| compound | symmetry | system | method | remark | result |
|---|---|---|---|---|---|
| W2N3 | P63/mmc | C substituting for N (3-fold site), 1 in 24 | SG4 | - | DOS within ~0.4 eV of E_F 0.397 states/eV per atom |
| Ti3GaN2 | P6_3/mmc, No. 194 | substitutional Mn impurity at the Ti site (3-fold site), sublattice concentration 1/24 | r²SCAN+rVV10 | - | DOS within ~0.4 eV of E_F 0.453 states/eV per atom; near-E_F spin polarization -1.69 %; M_tot per cell 2.936 μ_B; max. atomic spin moment m_s 3.530 μ_B |
| BaHBr2 | P2/m, No. 10 | - | r2SCAN | - | average volume per atom 29 Å³/atom |
| ordered Sn0.25Si0.75 | Pm, No. 6 | - | WC | - | DOS within ~0.4 eV of E_F 0.124 states/eV per atom |
| CsAcS2(11-20) surface | R3m, No. 160 | 6.6 Å slab | PBEsol | - | electron affinity χ 1.8 eV |
| Cu4SnSiS6 | Cm, No. 8 | - | HSE06 | doubtful | harmonic mean of the directional hole effective masses 0.979 mₑ |
| AgCu4Bi | F-43m, No. 216 | substitutional Pd impurity at the Cu site, sublattice concentration 1/16 | PBEsol | - | DOS within ~0.4 eV of E_F 0.302 states/eV per atom |
| Mg4RhNi | P4/mmm | (110) surface, 11.0 Å film | TM | - | DOS within ~0.2 eV of E_F 0.473 states/eV per atom |
| Sr2AuGe3 | Fmmm, No. 69 | neutral vacancy on the Sr sublattice (next to 4 Au and 8 Ge), vs. pure elements, 24 atoms/cell | rMS-RPBEl | doubtful: it includes the strain energy of another functional's geometry | defect formation enthalpy ΔH_f 3.0 eV |
| MoNiCu2(1 1 0) surface | P4mm, No. 99 | 5.5 Å slab | HSE12s | doubtful | DOS within ~0.2 eV of E_F 0.625 states/eV per atom |
| LaAuBi2 | P4/nmm, No. 129 | substitutional Lu impurity at the La site, sublattice concentration 1/8 | r2SCAN | - | DOS within ~0.4 eV of E_F 0.397 states/eV per atom |
| NaHCN2 | Pbcm, No. 57 | neutral N-on-C antisite, supercell of 40 atoms | HSE06 | - | mean outward displacement of first-shell atoms from the defect site -0.080 Å; maximum host-atom displacement Δr_max 0.251 Å |
| ordered Cs1.5Rb1.5Bi(11-20) surface | P3m1, No. 156 | 6.4 Å slab | r2SCAN | - | surface formation energy 0.1 J m-2 |
| RbAg3Se2 | P-3m1, No. 164 | substitutional S impurity at the Se site, sublattice concentration 1/12 | SOGGA | - | calculated maximum gap around the Fermi energy 1.615 eV; calculated energy separation between the highest filled and lowest empty states 1.615 eV |
| Sb2SSeTe | Cm | sheet, 2 layers | HSE06+D3 | - | ⟨d_NN⟩ 2.756 Å; vertical height h between the lowest and highest atoms 17.27 Å; average layer spacing d_avg 10.02 Å |
| Ca2NH(11-20) surface | R-3m, No. 166 | 10.6 Å slab | PBEsol | - | surface formation energy 1.2 J m-2 |
| Co6Ni3Cu | Amm2, No. 38 | - | PBEsol | - | DOS within ~0.2 eV of E_F 0.999 states/eV per atom; near-E_F spin polarization -67.41 %; G_H 104.0 GPa; E_Hill 271.2 GPa; max. atomic spin moment m_s 1.694 μ_B; polycrystalline Poisson's ratio ν (Hill average) 0.304 |
| Mg2Ag2In | P4/mbm | (100) surface, 7.5 Å film | r2SCAN | - | surface formation energy 0.9 J m-2 |
| Mg2CdHgSe4 | Cm, No. 8 | - | HSE06 | - | calculated energy gap 1.8 eV |
| Ag4Cu2AsPSe8 | C2 | - | B1WC | - | calculated energy gap 0.8 eV |
| TiVS3 | P21/m | - | r2SCAN | - | DOS within ~0.2 eV of E_F 0.541 states/eV per atom |
| Sn2HgBi2(1 0 0) surface | P-1, No. 2 | 17.6 Å slab | PBEsol | - | ⟨d_NN⟩ 3.062 Å; slab thickness d between the centres of the outermost atoms 16.92 Å; minimum nearest-neighbour distance 3.030 Å |
| Sc2PtSn | P4/mmm, No. 123 | - | PBEsol | - | softest optical mode frequency at q = 0 (negative if unstable) 67.84 cm⁻¹ |
| TlFeS2(1 0 0) surface | C2/m, No. 12 | 10.1 Å slab | PBEsol+DMFT | not the ground state | maximum long-time d-shell magnetic moment in the paramagnetic phase 0.797 μ_B; highest instantaneous on-site magnetic moment of the d electrons 1.970 μ_B; quasiparticle mass enhancement 1.843 |